Compound, System, Method, Remark, Result
"fluorinated wurtzite ZnO(10-10), with 11.9 F per nm²", "surface Zn atom (bonded to 2 O and F, and to F of the adsorbate; 2.6 Å below the adsorbate-free surface's top heavy atom) beside intact adsorbed MoF6, coverage 0.75 per nm²", r2SCAN ΔSCF on r2SCAN+rVV10 geometries, "its lab check passed, but had no case like this; the surface is metastable, as it has a lower form; partly dissociated, with a bond stretched by over 18%; its calibration, in a metal, may not carry over; at best metastable, as a reacted form is lower; a bond of the surface opens", "Zn 2p3/2 core-level binding energy (CLBE, from the surface's pre-adsorption vacuum level, aligned to one measured peak) 1028.83 eV"
OH-terminated m-HfO₂(001) (7.6 bridging OH nm⁻²), "Zn atom (in C2H5Zn; bonded to C, and to 3 O of the surface) of the adsorbed product of the step O-H* + ZnEt2 → O-ZnEt* + C2H6, coverage 0.95 per nm²", HSE06 ΔSCF on r2SCAN+rVV10 geometries, "its lab check passed, but had no case like this; its calibration, in a metal, may not carry over; the product may have lower forms", "Zn 2p3/2 core-level binding energy (CLBE, from the surface's pre-adsorption vacuum level, aligned to one measured peak) 1026.41 eV"
bare Pt(111) surface, "Zn atom (bonded to 3 Pt of the surface) of the adsorbed product of the step ZnEt* → Zn* + Et* (earlier: ZnEt2 dissociates at its bond to Et), coverage 0.94 per nm²", PBEsol ΔSCF on r2SCAN+rVV10 geometries, "its lab check passed, but had no case like this; the program warned about the relaxation's electronic state; its calibration, in a metal, may not carry over; the product may have lower forms", "binding energy of the Zn 2p3/2 photoemission line (zero at the Fermi level, calibrated using one measured line) 1020.91 eV"
amorphous InGaZnO₄ bearing 6.9 OH groups per square nanometer, "surface Zn atom (bonded to 4 O; 2.5 Å below the adsorbate-free surface's top heavy atom) beside the adsorbed product of the step O-AlEt2* + H2O → O-AlEt(OH)* + C2H6 (earlier: AlEt3 monomer binds at O-H and loses Et as C2H6), coverage 0.86 per nm²", r2SCAN ΔSCF on r2SCAN+rVV10 geometries, "its lab check passed, but had no case like this; one small patch, and a learned potential made the glass; the surface is metastable, as it has a lower form; its calibration, in a metal, may not carry over; the product may have lower forms", "Zn 2p3/2 core-level binding energy (CLBE, from the surface's pre-adsorption vacuum level, aligned to one measured peak) 1025.98 eV"
β-Si3N4(10-10) with 4.5 NH2 and 4.5 NH per nm², "Zn atom (bonded to 2 C, and to N of the surface) of intact adsorbed ZnEt2, coverage 0.76 per nm²", PBEsol ΔSCF on r2SCAN+rVV10 geometries, "its lab check passed, but had no case like this; its calibration, in a metal, may not carry over", "Zn 2p3/2 core-level binding energy (CLBE, from the surface's pre-adsorption vacuum level, aligned to one measured peak) 1025.59 eV"